Computed values

crystal, space group, theory, result
Al1 In1 O3, No. 148, r2SCAN meta-GGA, "electrons per atom (filled shells, O 2p) 5.0; band centre from the valence band top (filled shells, O 2p) -2.08 eV"
Ag2 Ga1 Mg3 Y3, No. 189, r2SCAN meta-GGA, "electrons per atom (filled shells, Y 4d) 2.2; band centre from the Fermi level (filled shells, Y 4d) -1.60 eV; electrons per atom (filled shells, Ag 4d) 9.7; band centre from the Fermi level (filled shells, Ag 4d) -5.28 eV; electrons per atom (filled shells, Ga 4s) 1.5; band centre from the Fermi level (filled shells, Ga 4s) -6.47 eV"
C10H14Cl2MnN2O2, No. 2, r2SCAN+rVV10, "electrons per atom (filled shells, C 2p) 2.7; band centre from the valence band top (filled shells, C 2p) -5.78 eV; electrons per atom (filled shells, O 2p) 5.1; band centre from the valence band top (filled shells, O 2p) -6.08 eV; electrons per atom (filled shells, Cl 3p) 5.7; band centre from the valence band top (filled shells, Cl 3p) -2.87 eV"
C2 Ge1 Sb1 Ta4, No. 187, r2SCAN meta-GGA, "electrons per atom (filled shells, Ta 5d) 4.0; band centre from the Fermi level (filled shells, Ta 5d) -3.79 eV; electrons per atom (filled shells, Ge 4s) 1.4; band centre from the Fermi level (filled shells, Ge 4s) -9.24 eV; electrons per atom (filled shells, Ge 4p) 2.9; band centre from the Fermi level (filled shells, Ge 4p) -3.36 eV"
In3 Ti4 Zr1, No. 123, r2SCAN meta-GGA, "electrons per atom (filled shells, Zr 4d) 3.2; band centre from the Fermi level (filled shells, Zr 4d) -1.39 eV; electrons per atom (filled shells, Ti 3d) 2.9; band centre from the Fermi level (filled shells, Ti 3d) -1.26 eV; electrons per atom (filled shells, In 5s) 1.1; band centre from the Fermi level (filled shells, In 5s) -6.19 eV"
K2 Po4 Ra1 Sn1, No. 121, r2SCAN+rVV10, "electrons per atom (filled shells, K 3p) 6.0; band centre from the valence band top (filled shells, K 3p) -14.05 eV; electrons per atom (filled shells, Sn 5s) 1.4; band centre from the valence band top (filled shells, Sn 5s) -7.10 eV; electrons per atom (filled shells, Sn 5p) 2.3; band centre from the valence band top (filled shells, Sn 5p) -3.33 eV"
Ba3Ga2As4, C2/c, r2SCAN+rVV10, "electrons per atom (filled shells, Ba 5p) 6.0; band centre from the valence band top (filled shells, Ba 5p) -13.43 eV; electrons per atom (filled shells, Ga 4s) 1.1; band centre from the valence band top (filled shells, Ga 4s) -6.88 eV; electrons per atom (filled shells, Ga 4p) 2.0; electrons per atom (filled shells, As 4s) 1.6"
Ag1 Rb1 S1 Te2 Zr1, No. 11, r2SCAN+rVV10, "electrons per atom (filled shells, Rb 4p) 6.0; band centre from the valence band top (filled shells, Rb 4p) -11.93 eV; electrons per atom (filled shells, Ag 4d) 9.8; band centre from the valence band top (filled shells, Ag 4d) -4.79 eV; electrons per atom (filled shells, Zr 4d) 2.7; electrons per atom (filled shells, Te 5s) 1.8"
ZrNb3In2C2, P3m1, r2SCAN meta-GGA, "electrons per atom (filled shells, In 5p) 2.2; band centre from the Fermi level (filled shells, In 5p) -3.09 eV; electrons per atom (filled shells, C 2p) 3.2; band centre from the Fermi level (filled shells, C 2p) -4.40 eV"
Bi1 Se7 Sn5, No. 63, r2SCAN+rVV10, "electrons per atom (filled shells, Bi 6s) 2.0; band centre from the Fermi level (filled shells, Bi 6s) -11.03 eV; electrons per atom (filled shells, Bi 6p) 2.4; electrons per atom (filled shells, Sn 5s) 1.8; band centre from the Fermi level (filled shells, Sn 5s) -6.03 eV; electrons per atom (filled shells, Sn 5p) 1.8"
Cr2 Ge5 Ti4, No. 72, r2SCAN meta-GGA, "electrons per atom (filled shells, Ti 3d) 3.0; band centre from the Fermi level (filled shells, Ti 3d) -1.89 eV; electrons per atom (filled shells, Cr 3d) 5.1; band centre from the Fermi level (filled shells, Cr 3d) -2.38 eV; electrons per atom (filled shells, Ge 4s) 1.4; band centre from the Fermi level (filled shells, Ge 4s) -9.29 eV"
RbNaMo3O10, Pnma, r2SCAN meta-GGA, "electrons per atom (filled shells, Rb 4p) 6.0; band centre from the valence band top (filled shells, Rb 4p) -7.99 eV; electrons per atom (filled shells, Mo 4d) 3.4; band centre from the valence band top (filled shells, Mo 4d) -3.71 eV; electrons per atom (filled shells, O 2p) 4.7; band centre from the valence band top (filled shells, O 2p) -2.02 eV"
Cr5 O10 P2, No. 2, r2SCAN+U, "electrons per atom (filled shells, Cr 3d) 4.4; band centre from the valence band top (filled shells, Cr 3d) -1.59 eV; electrons per atom (filled shells, P 3p) 1.1; band centre from the valence band top (filled shells, P 3p) -7.60 eV; electrons per atom (filled shells, O 2p) 5.1; band centre from the valence band top (filled shells, O 2p) -5.24 eV"
As2 Co8 O16 Te1, No. 14, r2SCAN+U, "electrons per atom (filled shells, Te 5s) 0.7; band centre from the valence band top (filled shells, Te 5s) -11.17 eV; electrons per atom (filled shells, Te 5p) 1.2; band centre from the valence band top (filled shells, Te 5p) -7.23 eV; electrons per atom (filled shells, O 2p) 5.1; band centre from the valence band top (filled shells, O 2p) -4.02 eV"
Pu2ICl3, C2/m, r2SCAN+U, "electrons per atom (filled shells, Pu 6d) 1.1; electrons per atom (filled shells, Pu 5f) 6.0; band centre from the valence band top (filled shells, Pu 5f) -0.59 eV; electrons per atom (filled shells, I 5p) 5.2; band centre from the valence band top (filled shells, I 5p) -4.71 eV; electrons per atom (filled shells, Cl 3p) 5.3"
N1 Pt1 Ti2, No. 63, r2SCAN meta-GGA, "electrons per atom (filled shells, Ti 3d) 2.7; band centre from the Fermi level (filled shells, Ti 3d) -2.71 eV; electrons per atom (filled shells, Pt 5d) 8.9; band centre from the Fermi level (filled shells, Pt 5d) -3.74 eV; electrons per atom (filled shells, N 2p) 4.1; band centre from the Fermi level (filled shells, N 2p) -5.46 eV"
La1 Sc3 Te6, No. 11, r2SCAN+rVV10, "electrons per atom (filled shells, La 5d) 2.0; electrons per atom (filled shells, La 4f) 0.2; band centre from the valence band top (filled shells, La 4f) -1.94 eV; electrons per atom (filled shells, Sc 3d) 1.7; band centre from the valence band top (filled shells, Sc 3d) -2.55 eV; electrons per atom (filled shells, Te 5s) 1.7"
Au1 Ni4 Se8, No. 216, r2SCAN meta-GGA, "electrons per atom (filled shells, Ni 3d) 8.6; band centre from the Fermi level (filled shells, Ni 3d) -2.88 eV; electrons per atom (filled shells, Au 5d) 9.5; band centre from the Fermi level (filled shells, Au 5d) -4.65 eV; electrons per atom (filled shells, Se 4p) 4.4; band centre from the Fermi level (filled shells, Se 4p) -3.85 eV"
Mg3ZnSn2, Ibam, r2SCAN meta-GGA, "electrons per atom (filled shells, Zn 3d) 10; band centre from the Fermi level (filled shells, Zn 3d) -7.77 eV; electrons per atom (filled shells, Sn 5s) 1.8; band centre from the Fermi level (filled shells, Sn 5s) -7.67 eV; electrons per atom (filled shells, Sn 5p) 4.2; band centre from the Fermi level (filled shells, Sn 5p) -2.65 eV"
Al1 Au6 Ba2 Ge1, No. 71, r2SCAN meta-GGA, "electrons per atom (filled shells, Ge 4s) 1.6; band centre from the Fermi level (filled shells, Ge 4s) -9.35 eV; electrons per atom (filled shells, Ge 4p) 3.4; band centre from the Fermi level (filled shells, Ge 4p) -3.84 eV"
Cu2 Ge1 O3, No. 9, r2SCAN meta-GGA, "electrons per atom (filled shells, O 2p) 5.1; band centre from the valence band top (filled shells, O 2p) -5.76 eV"
Cl7 K3 V1, No. 8, r2SCAN+U+rVV10, "electrons per atom (filled shells, K 3p) 6.0; band centre from the valence band top (filled shells, K 3p) -11.80 eV; electrons per atom (filled shells, V 3d) 3.3; band centre from the valence band top (filled shells, V 3d) -2.62 eV; electrons per atom (filled shells, Cl 3p) 5.5; band centre from the valence band top (filled shells, Cl 3p) -1.70 eV"
Cs2 F8 K1 U1, No. 119, r2SCAN+U, "electrons per atom (filled shells, Cs 5p) 5.9; band centre from the valence band top (filled shells, Cs 5p) -6.24 eV; electrons per atom (filled shells, K 3p) 6.0; band centre from the valence band top (filled shells, K 3p) -11.84 eV; electrons per atom (filled shells, U 6d) 1.3; band centre from the valence band top (filled shells, U 6d) -4.48 eV"
Cu1 Sc2 Zn3, No. 25, r2SCAN meta-GGA, "electrons per atom (filled shells, Sc 3d) 2.1; band centre from the Fermi level (filled shells, Sc 3d) -1.76 eV; electrons per atom (filled shells, Cu 3d) 9.7; band centre from the Fermi level (filled shells, Cu 3d) -3.21 eV; electrons per atom (filled shells, Zn 3d) 9.9; band centre from the Fermi level (filled shells, Zn 3d) -7.31 eV"